{"compound": "monoclinic Fe2Y2CP2", "space_group": "C2/m, No. 12", "method": "r²SCAN", "electric field gradient Vzz at P [×10²¹ V/m²]": 2.91, "asymmetry parameter η of the P EFG tensor": 0.30}